We ran r2SCAN + Boltzmann transport with a constant relaxation time on beta′-NbRu (r2SCAN-optimized geometry) (remark: this method missed its lab check on Hall coefficients for a constant mean free path; the lattice has imaginary phonons at 295 K in one or more functionals; the mean Hall coefficient's sign depends on the scattering that is assumed) and found that its ordinary weak-field Hall coefficient at 295 K (negative if electron-like) (field along a) is 0.369 ×10⁻¹⁰ m³/C, its ordinary weak-field Hall coefficient at 295 K (negative if electron-like) (field along c) is 0.745 ×10⁻¹⁰ m³/C and its ordinary weak-field Hall coefficient at 295 K (negative if electron-like) (averaged over directions) is 0.494 ×10⁻¹⁰ m³/C.
We ran B2GP-PLYP-D3(BJ)//ωB97X-D3(BJ) on the gas-phase ion-pair formation e⁻ + GaCl(NMe2) → Ga(NMe2)⁺ + Cl⁻ + e⁻ (remark: not checked against measurements) and found that its thermochemical threshold energy at 0 K is 6.38 eV.
When a H–O defect pair (H(i)–O(N)) in gallium(III) nitride (charge state 0) is calculated with r²SCAN (remark: such values missed their lab check), the initial-state N 1s binding-energy shift from the perfect crystal (mean over 2 atoms 2.7 Å from the defect's centre, the lower in value of 2 sorts there) is -0.26 eV, the initial-state N 1s binding-energy shift from the perfect crystal (mean over 2 atoms 2.7 Å from the defect's centre, the higher in value of 2 sorts there) is -0.15 eV, the initial-state N 1s binding-energy shift from the perfect crystal (one atom 3.3 Å from the defect's centre) is 0.17 eV, the initial-state N 1s binding-energy shift from the perfect crystal (one atom 3.6 Å from the defect's centre) is -0.05 eV and the initial-state N 1s binding-energy shift from the perfect crystal (one atom 4.1 Å from the defect's centre) is 0.07 eV.
We ran HISS on a Si dangling bond (backed by two Si and one O) with added OH near the interface of HfO2/SiO2 on Si(001) (d = 0.6 Å into Si, interface 1: upper Si(001)/SiO2) (remark: one site in one model; shallow levels aren't counted; a lower structure may be missing) and found that its stable charge across the gap of Si is 0.00 e.
When (dimethylamino)trimethylsilane adsorbed on β-Si3N4(0001) with 6.0 × 10¹⁴ cm⁻² OH and 6.0 × 10¹⁴ cm⁻² NH (slab cell with a surface area of 1.50 nm²) is calculated with rev-vdW-DF2//r2SCAN+rVV10 (remark: not checked against measurements; the slab has a lower form), the molecular adsorption energy (negative if bound) is -0.92 eV.
When the aqueous oxidation of the Ge-H bond of Ge(SiH3)3-H (a cluster model of SiGe) by H2O2 (3 further explicit waters, etchant at 1 mol/L, one-step oxidation) is calculated with ωB97M-V/SMD//B3LYP-D4 (remark: this method missed its lab check; probably too high, as this functional overestimates saddles with a long O-O bond), the electronic energy of the transition state relative to the separated reactants (Ge-O forms, H-O forms, Ge-H breaks, O-O breaks and 4 H transfers) is 118.6 kJ/mol.
When gaseous GeH2Me (name: dihydrido(methyl)germanium) is calculated with ωB97M-V//ωB97X-D3(BJ), the change in the cation's energy on relaxing from the neutral's geometry is -0.86 eV and the change in the anion's energy on relaxing from the neutral's geometry is -0.60 eV.
When one Ag atom filling a single Si vacancy 4.9 Å beneath the Ni/Si-terminated (111) facet of NiSi (axes chosen so that b < a < c) is calculated with r2SCAN+rVV10 on rescaled rev-vdW-DF2 geometries (remark: the same calculation in rev-vdW-DF2 missed its lab check on pure metals), the substitution energy (Ag taken from solid Ag, Si returned to solid Si) is 2.01 eV.
When the reaction Mo((CH3)3CN)(N(CH3)2)* → Mo(N(CH3)2)* + (CH3)3CN* on Mo(111) is calculated with harmonic transition-state theory on rev-vdW-DF2 (remark: this method missed its lab check on barriers), the log10 of the forward rate constant in s⁻¹ (200 °C) is -0.4, the log10 of the forward rate constant in s⁻¹ (300 °C) is 1.9, the log10 of the forward rate constant in s⁻¹ (400 °C) is 3.5 and the log10 of the backward rate constant in s⁻¹ (300 °C, per site at unit coverages) is 5.3.
We ran scalar-relativistic r2SCAN on a two-atom system of uncharged Zr and In in free space (head-on impact, CM-frame energies, lowest electronic state obtained) (remark: not checked against measurements) and found that its distance of closest approach (at 300 eV) is 0.935 Å, its distance of closest approach (at 1000 eV) is 0.695 Å and its distance of closest approach (at 3000 eV) is 0.4907 Å.
We ran r²SCAN on an In atom (bonded to 5 O; 2.77 Å from the defect) at interstitial H (charge -1; as a hydroxyl; nearest metals Zn at 2.6 Å, In at 2.8 Å, In at 2.8 Å, Zn at 2.9 Å and Zn at 3.1 Å) in reduced-density amorphous InGaZnO4 (ρ = 4.75 g cm⁻³) (remark: such values missed their lab check, which had only other elements; a learned potential made the glass; it may ionize in a larger cell; metals trap two of the electrons, and in HSE06 such forms are almost never as stable as charge +1) and found that its quadrupole coupling C_Q of ¹¹⁵In is 192 MHz and its field-gradient asymmetry η is 0.47.
We ran HSE06 on r2SCAN geometries on a Zn atom (bonded to 4 O at 1.84 to 2.18 Å) in amorphous ternary oxide containing gallium and zinc in a mole ratio of 1 to 1 (no defects, quench #1) (remark: such values missed their lab check; a learned potential made the glass) and found that its quadrupole coupling C_Q of ⁶⁷Zn is 31.1 MHz.